Computed values

Crystal  Case  Functional  Remark  Result
amorphous form of InGaZnO4  metal atom (of those within 4 Å) whose 1s level changes most at an O vacancy (charge +2)  LAK on r2SCAN geometries  such values missed their lab check; a learned potential made the glass; some sites include a lasting rearrangement of the glass  size of the quadrupole coupling C_Q of ⁶⁷Zn (mean over 36 sites where that is Zn) 36.5 MHz; size of the quadrupole coupling C_Q of ⁶⁷Zn (lowest of 36 sites where that is Zn) 11.2 MHz; size of the quadrupole coupling C_Q of ⁶⁷Zn (highest of 36 sites where that is Zn) 59.3 MHz; scatter (1σ) of the size of the quadrupole coupling C_Q of ⁶⁷Zn (over 36 sites where that is Zn) 14.4 MHz; size of the quadrupole coupling C_Q of ⁶⁷Zn (mean over the 13 sites where it's bonded to 3 O) 51.4 MHz; size of the quadrupole coupling C_Q of ⁶⁷Zn (mean over the 23 sites where it's bonded to 4 O) 28.2 MHz
non-crystalline In-Zn oxide of metal composition In:Zn = 1:3  metal with a share of the trapped electrons at an O vacancy holding one H (charge -1; with two electrons trapped on metals)  HSE06 on r2SCAN geometries  such values missed their lab check; a learned potential made the glass; most sites may ionize in a larger cell; some sites aren't minima in HSE06; some sites include a lasting rearrangement of the glass; most sites are probably less stable than at charge +1  size of the quadrupole coupling C_Q of ⁶⁷Zn (mean over the 14 sites where it's bonded to 3 O) 22.5 MHz
amorphous In-Ga-Zn oxide (In:Ga:Zn = 2:1:3)  nearest metal to an H on metal at an O vacancy holding one H (charge +1)  LAK on r2SCAN geometries  such values missed their lab check; a learned potential made the glass; some sites include a lasting rearrangement of the glass  size of the quadrupole coupling C_Q of ⁶⁷Zn (mean over 10 sites where that is Zn) 19.7 MHz; size of the quadrupole coupling C_Q of ⁶⁷Zn (lowest of 10 sites where that is Zn) 9.3 MHz; size of the quadrupole coupling C_Q of ⁶⁷Zn (highest of 10 sites where that is Zn) 29.4 MHz; scatter (1σ) of the size of the quadrupole coupling C_Q of ⁶⁷Zn (over 10 sites where that is Zn) 6.9 MHz
amorphous oxide with a metal composition of In:Ga:Zn = 1:2:1  nearest metal to an H on metal at an O vacancy holding one H (charge +1)  r2SCAN meta-GGA  such values missed their lab check; a learned potential made the glass; some sites include a lasting rearrangement of the glass  size of the quadrupole coupling C_Q of ⁶⁷Zn (mean over 4 sites where that is Zn) 21.2 MHz; size of the quadrupole coupling C_Q of ⁶⁷Zn (lowest of 4 sites where that is Zn) 13.5 MHz; size of the quadrupole coupling C_Q of ⁶⁷Zn (highest of 4 sites where that is Zn) 34.2 MHz; scatter (1σ) of the size of the quadrupole coupling C_Q of ⁶⁷Zn (over 4 sites where that is Zn) 9.0 MHz; size of the quadrupole coupling C_Q of ⁷¹Ga (mean over 18 sites where that is Ga) 20.8 MHz; size of the quadrupole coupling C_Q of ⁷¹Ga (lowest of 18 sites where that is Ga) 3.8 MHz